DFT results

- PtCu (C2): SevenNet-0 (machine-learned potential) volume 14.0 Å³ per atom
- In3AuRh4 (P4/mmm): r2SCAN volume 16.3 Å³ per atom